| formula | case | theory | remark | initial-state chemical shift of the Ga 1s binding energy from its mean in the defect-free film [eV] | initial-state chemical shift of the Ga 1s XPS binding energy from the same atom's defect-free value [eV] |
|---|---|---|---|---|---|
| non-crystalline InGaZnO4 formed by cooling at 270 kelvin per picosecond | Ga atom (bonded to 4 O; 3.03 Å from the defect) at interstitial H (charge +1; as a hydroxyl; nearest metals Ga at 2.3 Å, In at 2.5 Å, Ga at 2.5 Å, Zn at 2.6 Å and Ga at 2.7 Å) | r2SCAN meta-GGA | not checked against measurements; a learned potential made the glass; without the cell's charged background, about 0.2 eV higher per unit of positive charge; with the core hole its sign may differ | 0.75 | 0.14 |
| amorphous Ga2O3 | Ga atom (bonded to 4 O; 3.20 Å from the defect) at interstitial H (charge +1; as a hydroxyl; nearest metals Ga at 2.3 Å, Ga at 2.3 Å, Ga at 2.8 Å, Ga at 2.8 Å and Ga at 3.2 Å) | r2SCAN meta-GGA | not checked against measurements; a learned potential made the glass; without the cell's charged background, about 0.2 eV higher per unit of positive charge; with the core hole its sign may differ | 0.40 | 0.14 |
| amorphous InGaZnO_x (In/Ga/Zn molar ratio 1/2/1) | Ga atom (bonded to 4 O; 2.64 Å from the defect) at an O vacancy (charge +2; the missing O was bonded to 2 In and 1 Ga; nearest metals In at 2.4 Å, Ga at 2.6 Å, Ga at 2.8 Å, In at 3.0 Å and Ga at 3.2 Å) | r2SCAN meta-GGA | not checked against measurements; a learned potential made the glass; without the cell's charged background, about 0.2 eV higher per unit of positive charge; with the core hole its sign may differ | -0.05 | 0.21 |
| amorphous InGaZnO_x (In/Ga/Zn molar ratio 1/3/6) | Ga atom (neighbours O at 1.80, 1.82, 1.85 and 2.01 Å; nearest metal Zn at 2.87 Å; 2.4 Å from the defect) at interstitial H (charge +1; as a hydroxyl; nearest metals Ga at 2.4 Å, In at 2.6 Å, In at 2.6 Å, Zn at 2.7 Å and Zn at 2.9 Å) | r2SCAN meta-GGA | not checked against measurements; a learned potential made the glass; without the cell's charged background, about 0.2 eV higher per unit of positive charge; with the core hole its sign may differ | 0.05 | 0.54 |